Relaxed structures from a DFT study of these cases:
- a Ga vacancy with added 3 H near the interface of Al2O3 on As-terminated In0.5Ga0.5As(001)
- a Ga vacancy near the interface of Al2O3 on As-terminated In0.5Ga0.5As(001)

They can include metastable forms and reference structures, such as a clean host or a free molecule. Learned potentials proposed many of the starting structures, and made any amorphous part.

A periodic cell (Al58As56Ga23H7In24O81, charge +2), relaxed in HSE06:
249
Lattice="11.849 0 0 0 11.7451 0 -0.5169 -0.4714 31.2563" pbc="T T T"
As 4.194 4.726 0.227
As 0.946 0.718 0.251
As 7.98 2.061 0.251
As 8.165 7.755 0.285
As 10.726 4.876 0.422
H 5.301 5.757 0.384
As 0.735 6.537 0.513
As 9.651 9.703 0.643
As 3.507 9.342 0.656
In 5.856 8.747 1.534
In 0.021 2.777 1.551
Ga 2.712 11.484 1.596
Ga 8.579 0.013 1.746
In 5.781 2.96 1.686
Ga 2.696 5.746 1.911
Ga 9.071 5.96 1.875
In 11.756 8.646 1.879
As 4.177 1.323 3.01
As 10.157 1.403 3.097
As 7.46 4.427 3.111
As 4.286 7.214 3.177
As 7.318 10.178 3.208
As 1.486 4.132 3.286
As 1.467 10.153 3.304
As 10.219 7.312 3.515
In 5.736 -0.058 4.616
Ga 8.775 2.849 4.559
Ga 2.895 8.652 4.644
Ga 2.928 2.75 4.66
In 5.832 5.762 4.69
In 11.669 11.653 4.65
In -0.039 5.671 4.751
Ga 8.737 8.778 4.762
As 1.498 1.323 6.123
As 7.41 1.374 6.058
As 10.133 4.25 6.14
As 4.26 4.252 6.137
As 1.538 7.211 6.15
As 4.225 10.152 6.111
As 7.425 7.238 6.196
As 10.136 10.206 6.195
Ga 8.762 -0.062 7.576
In -0.088 2.811 7.587
In 5.864 2.818 7.576
Ga 2.898 5.749 7.571
Ga 8.857 5.771 7.623
In -0.089 8.681 7.588
In 5.825 8.728 7.611
Ga 2.843 11.573 7.559
As 4.248 1.293 8.976
As 7.453 4.306 9.044
As 10.154 1.356 9.058
As 1.522 4.303 9.054
As 4.222 7.234 9.052
As 1.47 10.16 9.085
As 7.449 10.188 9.066
As 10.271 7.21 9.177
Ga 2.857 2.727 10.382
In -0.129 -0.111 10.54
In 5.88 -0.052 10.496
Ga 8.833 2.861 10.484
In 5.853 5.79 10.461
Ga 2.904 8.734 10.504
Ga 8.825 8.727 10.527
In 0.069 5.724 10.692
As 4.4 4.042 11.785
As 4.238 10.241 11.89
As 7.462 1.428 11.976
As 1.429 1.451 11.962
As 10.161 4.288 12.032
As 7.383 7.274 11.955
As 10.185 10.153 12.055
As 1.801 7.289 12.255
H 3.42 4.831 12.612
Ga 2.788 -0.103 13.273
Ga 8.757 -0.06 13.431
Ga 8.687 5.748 13.364
In 5.688 8.684 13.374
In 5.876 2.779 13.549
In -0.09 8.64 13.536
In -0.184 2.797 13.559
As 3.652 7.012 14.115
As 4.159 1.232 14.781
H 2.154 4.865 14.803
As 7.322 10.239 14.798
As 1.329 10.399 14.812
As 10.009 7.141 14.856
As 7.256 4.508 14.993
H 2.975 8.053 14.997
As 9.967 1.46 15.063
As 1.13 3.997 15.51
Ga 8.671 8.746 16.19
In 5.703 -0.16 16.362
Ga 2.761 2.322 16.448
In 5.275 5.714 16.369
In 11.411 -0.191 16.475
Ga 8.606 3.047 16.492
In 11.465 5.909 16.646
Ga 2.46 9.902 16.935
As 6.357 7.946 17.402
As 0.58 8.222 17.642
H 8.439 0.448 17.739
As 4.469 3.559 17.652
As 1.799 0.438 17.778
As 7.294 1.444 17.796
As 10.353 9.551 17.873
As 4.702 9.724 17.952
As 9.95 4.53 18.294
H 0.728 7.94 19.124
Al 2.985 3.951 19.429
O 9.556 -0.192 19.762
O 1.382 4.657 19.757
O 6.831 5.891 19.786
Al -0.185 3.745 19.904
Al 6.858 7.815 19.867
O -0.016 1.958 19.95
Al 8.582 5.702 20.002
Al 1.54 1.017 20.107
O 6.929 9.584 20.116
O 4.446 0.298 20.331
Al 7.422 1.738 20.268
O 2.748 2.414 20.409
O 8.723 7.476 20.38
Al 10.372 1.078 20.527
O 9.097 2.358 20.531
O 3.791 5.149 20.54
Al 8.302 10.656 20.492
Al 5.579 10.772 20.586
O 5.995 2.743 20.726
Al 4.414 1.891 20.834
O 7.067 0.126 20.92
Al 5.438 5.737 20.864
Al 2.105 5.827 21.051
O 5.412 7.504 21.057
O 1.104 -0.142 21.3
O 2.607 7.504 21.405
O 11.124 3.854 21.621
O 8.694 4.954 21.619
O 0.364 6.37 21.6
Al 9.791 8.234 21.661
O -0.349 8.867 21.84
O 9.097 9.868 21.86
Al 9.295 3.323 22.043
Al 4.115 8.298 22.019
O 4.724 10.005 22.017
O 10.486 0.774 22.293
O 6.192 5.113 22.384
Al 1.051 7.838 22.39
Al 0.604 10.379 22.383
O 4.292 2.667 22.501
Al 6.102 3.314 22.469
O 1.966 4.773 22.522
O 7.733 2.532 22.618
Al 0.158 4.991 22.658
Al 7.871 5.887 22.939
Al 2.695 3.284 22.979
O 9.234 7.153 22.98
O 1.894 9.378 23.031
Al 9.685 10.815 23.234
Al 11.379 1.864 23.369
O 1.215 2.453 23.385
Al 4.764 10.959 23.584
O 5.851 0.752 23.718
O 10.051 3.007 23.697
O 4.076 7.696 23.718
O 11.362 10.711 23.817
O 8.431 0.011 24.007
Al 7.437 1.47 24.011
O 3.516 0.495 24.148
O 1.207 7.279 24.086
O 7.053 7.051 24.224
O 6.062 3.142 24.306
O 11.42 5.159 24.343
O 8.264 4.842 24.396
O 6.101 10.019 24.388
Al 4.617 1.902 24.494
O 9.012 9.428 24.506
Al 8.776 7.704 24.623
Al 2.549 8.55 24.567
O 3.226 3.295 24.709
Al 5.363 7.167 24.795
Al 9.918 4.302 24.927
O 3.736 9.942 24.852
O -0.078 1.365 25.031
Al 7.684 10.442 24.974
Al 6.64 4.597 25.131
Al 1.462 2.338 25.294
O 5.09 5.466 25.293
Al 0.78 6.1 25.343
Al -0.173 -0.328 25.407
Al 2.996 -0.333 25.692
O 7.869 1.652 25.801
Al 3.587 4.618 25.887
O 9.563 6.958 25.945
O 1.323 10.712 25.935
O 2.431 5.872 25.961
Al 5.296 9.823 26.005
O 2.444 1.265 26.316
O 4.933 1.937 26.293
O 0.945 3.636 26.299
O 5.308 8.066 26.323
O 2.198 8.406 26.321
O 10.283 0.008 26.489
O 9.826 3.44 26.459
Al 9.503 1.646 26.604
O 7.093 10.22 26.605
Al 6.544 2.3 26.794
O 6.792 4.064 26.772
O 0.266 6.697 26.929
O 4.394 11.078 26.888
Al 10.546 7.534 27.265
O 11.124 9.229 27.272
Al 1.113 9.524 27.351
O 3.498 3.825 27.495
Al 2.116 6.957 27.497
Al 3.481 2.005 27.576
Al 1.087 3.626 28.028
Al 10.612 10.8 28.001
Al 5.19 7.586 28.059
O 3.817 6.491 28.248
Al 9.676 3.678 28.314
Al 7.684 9.978 28.266
O 9.366 1.901 28.371
O 6.895 1.982 28.447
Al 6.744 4.821 28.371
O 8.414 8.425 28.357
O 0.452 11.099 28.384
O 6.574 6.556 28.454
O 1.848 2.098 28.649
O 11.332 4.07 28.712
O 1.663 5.263 28.732
O 1.767 8.424 28.667
O 9.038 11.078 28.734
Al 4.744 11.183 28.655
O 8.449 4.881 28.78
O 4.694 9.125 28.787
O 4.451 1.301 28.923
O 10.323 6.725 28.851
Al 3.602 4.868 29.008
O 6.54 11.132 29.021
Al 8.431 6.834 29.117
Al 7.991 0.764 29.218
O 5.422 4.059 29.233
O 2.969 11.007 29.192
Al 1.545 0.421 29.364
Al -0.114 5.7 29.379
Al 3.053 9.248 29.591
Al 5.668 2.32 29.716
H 9.546 9.429 30.468

A periodic cell (Al58As56Ga23H7In24O81, charge +1, net moment 1 μB), relaxed in HSE06:
249
Lattice="11.849 0 0 0 11.7451 0 -0.5169 -0.4714 31.2563" pbc="T T T"
As 0.931 0.722 0.233
As 4.174 4.716 0.214
As 7.97 2.066 0.25
As 8.139 7.748 0.272
As 10.685 4.849 0.402
H 5.279 5.745 0.394
As 0.694 6.514 0.5
As 3.477 9.336 0.648
As 9.621 9.695 0.639
In -0.013 2.765 1.55
In 5.819 8.733 1.537
Ga 2.677 11.473 1.596
Ga 8.55 0.005 1.739
In 5.747 2.943 1.679
Ga 2.656 5.731 1.893
Ga 9.035 5.943 1.859
In 11.718 8.624 1.873
As 4.14 1.31 3.002
As 10.12 1.392 3.089
As 7.417 4.416 3.098
As 4.234 7.197 3.163
As 7.279 10.175 3.194
As 1.448 4.126 3.277
As 1.423 10.137 3.293
As 10.175 7.295 3.504
Ga 8.729 2.835 4.553
Ga 2.848 8.638 4.644
In 11.621 11.632 4.644
In 5.695 11.674 4.618
Ga 2.884 2.739 4.653
In 5.766 5.733 4.676
Ga 8.687 8.764 4.749
In 11.766 5.658 4.752
As 1.448 1.312 6.098
As 7.362 1.367 6.056
As 4.213 4.223 6.139
As 10.078 4.236 6.125
As 1.493 7.197 6.149
As 4.174 10.145 6.104
As 7.339 7.234 6.156
As 10.077 10.196 6.183
Ga 2.794 11.581 7.549
Ga 8.705 -0.076 7.583
In 5.812 2.791 7.602
In 11.709 2.79 7.573
Ga 2.844 5.721 7.577
Ga 8.756 5.76 7.574
In 5.764 8.714 7.616
In 11.706 8.675 7.581
As 4.193 1.272 9.004
As 1.446 4.283 9.037
As 7.396 4.301 9.043
As 4.166 7.214 9.05
As 10.101 1.345 9.053
As 10.127 7.216 9.082
As 1.423 10.171 9.055
As 7.373 10.189 9.07
Ga 2.803 2.737 10.395
In -0.168 -0.115 10.539
Ga 8.77 2.843 10.492
In 5.81 5.794 10.481
Ga 2.802 8.699 10.49
Ga 8.751 8.719 10.525
In 5.782 -0.115 10.557
In -0.098 5.75 10.566
As 4.341 4.064 11.804
As 1.415 1.421 11.966
As 7.387 1.415 11.977
As 10.122 4.265 12.007
As 1.478 7.274 12.011
As 7.351 7.265 11.981
As 4.196 10.111 11.957
As 10.124 10.164 12.04
H 3.383 4.913 12.6
Ga 2.784 -0.139 13.285
Ga 8.732 -0.039 13.43
Ga 8.673 5.723 13.371
In -0.17 2.82 13.542
In -0.159 8.633 13.519
In 5.69 8.606 13.531
In 5.853 2.813 13.573
As 3.865 6.899 14.421
As 4.157 1.223 14.786
H 2.182 4.904 14.782
As 7.357 10.237 14.821
As 1.35 10.33 14.814
As 9.98 7.137 14.876
As 10.008 1.45 15.046
As 7.279 4.498 15.031
H 3.216 7.899 15.371
As 1.17 4.014 15.488
Ga 8.673 8.741 16.255
In 5.723 -0.163 16.356
In 5.29 5.771 16.357
In 11.46 -0.21 16.451
Ga 2.815 2.352 16.479
Ga 8.649 3.03 16.465
In 11.493 5.913 16.623
Ga 2.511 9.881 16.95
As 6.447 7.93 17.485
As 0.618 8.207 17.649
H 8.474 0.419 17.728
As 4.537 3.561 17.695
As 1.835 0.44 17.773
As 7.34 1.43 17.773
As 10.407 9.556 17.884
As 4.775 9.716 17.972
As 9.987 4.532 18.293
H 0.758 7.898 19.128
Al 3.017 3.956 19.428
O 9.573 -0.192 19.775
O 1.412 4.662 19.764
O 6.877 5.889 19.825
Al -0.153 3.745 19.899
Al 6.907 7.821 19.901
O 0.012 1.955 19.952
Al 8.627 5.703 20.008
Al 1.574 1.014 20.108
Al 7.452 1.738 20.226
O 6.958 9.583 20.182
O 4.46 0.313 20.339
O 2.761 2.43 20.449
O 8.77 7.476 20.399
Al 10.398 1.079 20.525
O 9.121 2.357 20.537
Al 8.319 10.667 20.517
O 3.82 5.15 20.559
Al 5.589 10.775 20.567
O 6.047 2.753 20.727
Al 4.453 1.918 20.803
O 7.081 0.143 20.91
Al 5.471 5.736 20.876
Al 2.134 5.828 21.053
O 5.443 7.499 21.081
O 1.127 -0.136 21.31
O 2.631 7.508 21.412
O 11.159 3.841 21.625
O 8.74 4.957 21.633
O 0.389 6.371 21.606
Al 9.823 8.243 21.671
O -0.318 8.871 21.849
O 9.132 9.878 21.877
Al 9.323 3.32 22.046
Al 4.142 8.302 22.02
O 4.734 10.013 22.013
O 10.508 0.774 22.297
O 6.228 5.112 22.402
Al 1.077 7.838 22.394
Al 0.631 10.382 22.387
O 4.339 2.669 22.496
Al 6.143 3.313 22.469
O 1.993 4.778 22.528
O 7.771 2.543 22.644
Al 0.186 4.988 22.657
Al 2.727 3.275 22.939
Al 7.906 5.89 22.942
O 9.262 7.162 22.992
O 1.917 9.381 23.039
Al 9.718 10.838 23.235
Al 11.412 1.872 23.358
O 1.246 2.454 23.37
Al 4.786 10.965 23.574
O 5.879 0.75 23.735
O 10.084 3.009 23.701
O 4.098 7.704 23.724
O 11.39 10.717 23.825
O 8.456 0.018 24.014
Al 7.461 1.476 24.021
O 3.537 0.504 24.141
O 1.232 7.281 24.091
O 7.078 7.053 24.232
O 6.087 3.143 24.313
O 11.443 5.163 24.342
O 8.294 4.849 24.404
O 6.121 10.013 24.379
Al 4.641 1.91 24.484
O 9.036 9.435 24.521
Al 8.797 7.712 24.628
Al 2.574 8.555 24.566
O 3.247 3.301 24.691
Al 5.387 7.175 24.795
Al 9.944 4.302 24.927
O 3.758 9.953 24.851
O -0.042 1.378 25.023
Al 7.701 10.444 24.966
Al 6.663 4.608 25.123
Al 1.496 2.355 25.275
O 5.11 5.474 25.288
Al 0.808 6.094 25.341
Al -0.144 -0.31 25.407
Al 3.018 -0.32 25.686
O 7.89 1.658 25.811
Al 3.609 4.621 25.871
O 1.348 10.725 25.938
O 2.46 5.883 25.961
O 9.58 6.966 25.952
Al 5.313 9.834 25.997
O 2.464 1.277 26.308
O 4.948 1.945 26.289
O 0.974 3.655 26.283
O 5.325 8.078 26.323
O 2.221 8.418 26.32
O 10.313 0.028 26.492
O 9.85 3.446 26.464
Al 9.52 1.657 26.613
O 7.105 10.236 26.599
Al 6.559 2.312 26.788
O 6.807 4.074 26.767
O 0.291 6.7 26.926
O 4.411 11.087 26.886
Al 10.575 7.541 27.256
O 11.142 9.237 27.27
Al 1.133 9.537 27.347
O 3.517 3.835 27.486
Al 2.14 6.97 27.491
Al 3.499 2.015 27.567
Al 1.107 3.638 28.015
Al 10.628 10.81 27.998
Al 5.205 7.6 28.058
Al 9.692 3.69 28.322
O 3.834 6.505 28.252
Al 7.695 9.996 28.26
O 9.38 1.914 28.38
O 6.907 1.997 28.444
Al 6.757 4.831 28.364
O 6.587 6.565 28.441
O 8.412 8.442 28.364
O 0.469 11.107 28.38
O 1.861 2.11 28.64
O 11.352 4.085 28.701
O 1.683 5.273 28.724
O 1.78 8.433 28.662
O 9.051 11.093 28.724
Al 4.756 11.194 28.652
O 8.463 4.896 28.77
O 10.336 6.74 28.842
O 4.706 9.137 28.79
O 4.463 1.313 28.918
Al 3.616 4.878 29.001
O 6.552 11.146 29.018
Al 8.441 6.846 29.107
Al 8.002 0.779 29.218
O 5.435 4.074 29.232
O 2.982 11.019 29.192
Al 1.556 0.433 29.361
Al -0.094 5.716 29.359
Al 3.063 9.259 29.591
Al 5.678 2.334 29.714
H 9.517 9.425 30.464

A periodic cell (Al58As56Ga23H7In24O81), relaxed in HSE06:
249
Lattice="11.849 0 0 0 11.7451 0 -0.5169 -0.4714 31.2563" pbc="T T T"
As 0.935 0.745 0.223
As 7.956 2.083 0.234
As 4.161 4.721 0.193
As 8.128 7.751 0.266
As 10.667 4.844 0.388
H 5.262 5.752 0.382
As 0.673 6.511 0.474
As 3.472 9.353 0.64
As 9.608 9.7 0.636
In 5.804 8.733 1.544
In 11.819 2.769 1.554
Ga 2.666 11.484 1.595
Ga 8.534 0.013 1.731
In 5.73 2.951 1.667
Ga 2.636 5.734 1.872
Ga 9.021 5.942 1.852
In 11.706 8.618 1.863
As 4.128 1.319 3.001
As 10.101 1.394 3.09
As 7.397 4.418 3.096
As 4.204 7.198 3.159
As 7.265 10.185 3.191
As 1.432 4.139 3.272
As 1.404 10.14 3.286
As 10.16 7.295 3.498
In 5.678 -0.068 4.624
Ga 8.707 2.836 4.56
In 11.6 11.627 4.647
Ga 2.865 2.749 4.651
In 5.731 5.729 4.671
Ga 2.823 8.644 4.651
Ga 8.668 8.764 4.747
In 11.744 5.66 4.758
As 1.428 1.323 6.087
As 7.34 1.37 6.068
As 10.052 4.239 6.13
As 7.3 7.239 6.138
As 4.152 10.154 6.109
As 4.194 4.217 6.151
As 1.467 7.199 6.159
As 10.056 10.193 6.188
Ga 8.685 -0.08 7.597
In 5.789 2.785 7.633
In 11.685 2.784 7.58
Ga 2.82 5.719 7.587
Ga 8.702 5.763 7.564
In 5.742 8.717 7.624
In 11.675 8.669 7.603
Ga 2.778 11.609 7.552
As 4.179 1.268 9.048
As 1.43 4.268 9.047
As 1.405 10.2 9.033
As 10.079 1.344 9.064
As 7.373 4.301 9.065
As 4.153 7.206 9.055
As 10.05 7.21 9.068
As 7.349 10.186 9.082
Ga 2.784 2.738 10.447
Ga 2.809 8.752 10.447
Ga 8.743 2.829 10.526
In 11.623 5.684 10.503
In 5.788 5.794 10.518
In 5.777 -0.134 10.61
In 11.66 -0.117 10.554
Ga 8.698 8.71 10.567
As 1.24 7.409 11.799
As 4.335 4.065 11.853
As 1.405 1.392 11.991
As 7.384 1.404 12.028
As 7.303 7.255 12.042
As 4.209 10.061 12
As 10.083 10.178 12.046
As 10.102 4.223 12.057
H 3.421 4.926 12.688
H 2.167 6.607 12.677
Ga 2.802 -0.161 13.309
Ga 8.656 5.711 13.413
Ga 8.748 -0.041 13.495
In -0.171 2.768 13.6
In 5.843 2.799 13.624
In -0.205 8.712 13.563
In 5.651 8.551 13.681
As 4.13 1.241 14.828
H 2.169 4.945 14.797
As 3.807 6.99 14.79
As 9.985 7.127 14.884
As 1.463 10.249 14.851
As 7.384 10.225 14.87
As 7.305 4.447 15.083
As 10.123 1.326 15.155
As 1.197 4.001 15.491
Ga 2.938 8.788 16.227
Ga 8.76 8.762 16.318
In 5.645 -0.23 16.369
Ga 8.685 2.931 16.474
In 5.394 5.787 16.489
In -0.081 -0.249 16.631
Ga 2.802 2.37 16.585
In 11.46 5.825 16.611
As 0.766 8.003 17.5
As 6.56 7.962 17.519
H 8.434 0.324 17.735
As 7.319 1.354 17.767
As 4.577 3.527 17.788
As 2.144 0.412 17.878
As 10.63 9.456 17.91
As 4.687 9.599 17.881
As 9.949 4.489 18.293
H 1.065 7.716 18.959
Al 3.009 3.96 19.461
O 9.602 -0.238 19.754
O 1.403 4.662 19.768
O 6.868 5.905 19.849
Al -0.167 3.743 19.884
Al 6.908 7.845 19.915
O -0.001 1.956 19.971
Al 8.618 5.712 19.999
Al 1.57 1.041 20.121
Al 7.468 1.741 20.196
O 6.942 9.614 20.204
O 4.521 0.364 20.327
O 8.769 7.485 20.414
Al 10.401 1.049 20.514
O 9.133 2.333 20.535
Al 8.329 10.672 20.524
O 3.815 5.172 20.581
Al 5.619 10.821 20.614
O 2.743 2.5 20.675
O 6.11 2.796 20.718
Al 4.507 1.977 20.757
O 7.121 0.165 20.946
Al 5.467 5.756 20.897
Al 2.126 5.843 21.059
O 5.443 7.52 21.101
O 1.116 -0.11 21.333
O 2.625 7.523 21.42
O 11.15 3.857 21.609
O 8.742 4.955 21.622
O 0.387 6.381 21.617
Al 9.83 8.249 21.674
O -0.317 8.882 21.865
O 9.131 9.879 21.888
Al 9.336 3.319 22.03
Al 4.133 8.326 22.018
O 4.726 10.042 22.017
O 10.492 0.744 22.294
O 6.241 5.129 22.42
Al 1.074 7.846 22.404
Al 0.633 10.392 22.394
O 4.422 2.66 22.501
Al 6.185 3.327 22.469
O 1.992 4.763 22.513
Al 0.194 4.979 22.646
O 7.797 2.55 22.66
Al 2.719 3.195 22.73
Al 7.924 5.892 22.933
O 9.264 7.169 22.997
O 1.919 9.391 23.046
Al 9.726 10.854 23.233
Al 11.42 1.847 23.335
O 1.244 2.432 23.306
Al 4.789 10.979 23.581
O 10.105 2.996 23.684
O 4.097 7.724 23.723
O 5.892 0.745 23.763
O 11.395 10.725 23.839
O 8.463 0.021 24.026
Al 7.47 1.482 24.027
O 3.538 0.515 24.12
O 1.233 7.288 24.101
O 6.12 3.151 24.322
O -0.403 5.166 24.33
O 7.082 7.037 24.254
Al 4.637 1.941 24.438
O 8.319 4.853 24.393
O 6.121 10.002 24.373
O 9.034 9.435 24.53
O 3.227 3.294 24.611
Al 8.797 7.714 24.633
Al 2.576 8.564 24.566
Al 5.382 7.18 24.79
Al 9.96 4.286 24.905
O 3.759 9.969 24.853
O -0.014 1.397 25.007
Al 7.698 10.445 24.96
Al 6.675 4.641 25.099
Al 1.538 2.39 25.201
O 5.102 5.475 25.264
Al 0.82 6.075 25.335
Al -0.126 -0.281 25.407
Al 3.021 -0.296 25.672
O 7.901 1.668 25.815
Al 3.593 4.607 25.806
O 2.481 5.901 25.949
O 1.357 10.742 25.945
O 9.578 6.981 25.963
Al 5.309 9.843 25.992
O 1 3.688 26.232
O 2.463 1.302 26.281
O 4.941 1.976 26.263
O 5.321 8.086 26.319
O 2.226 8.434 26.321
O 10.332 0.052 26.494
O 9.864 3.452 26.454
Al 9.524 1.669 26.612
O 7.098 10.248 26.596
O 6.819 4.105 26.748
Al 6.555 2.344 26.754
O 0.302 6.698 26.924
O 4.413 11.11 26.877
Al 10.593 7.55 27.245
O 11.15 9.248 27.271
Al 1.141 9.552 27.346
O 3.51 3.851 27.45
Al 3.504 2.032 27.533
Al 2.156 6.983 27.477
Al 1.121 3.655 27.97
Al 10.632 10.823 27.993
Al 5.212 7.616 28.053
Al 9.699 3.709 28.308
Al 6.763 4.848 28.345
O 3.841 6.526 28.254
Al 7.689 10.019 28.256
O 9.38 1.936 28.38
O 6.902 2.024 28.417
O 6.594 6.582 28.433
O 8.4 8.468 28.382
O 0.471 11.119 28.383
O 1.859 2.126 28.613
Al 4.756 11.22 28.639
O 11.365 4.104 28.667
O 1.696 5.284 28.701
O 1.787 8.446 28.66
O 9.049 11.116 28.71
O 8.468 4.913 28.759
O 10.34 6.758 28.832
O 4.713 9.157 28.782
O 4.458 1.337 28.898
Al 3.623 4.888 28.968
O 6.55 11.176 29.01
Al 8.443 6.863 29.097
Al 7.999 0.807 29.198
O 5.432 4.095 29.208
O 2.987 11.038 29.187
Al 1.561 0.456 29.346
Al -0.077 5.735 29.321
Al 3.07 9.276 29.584
Al 5.676 2.355 29.687
H 9.502 9.432 30.461
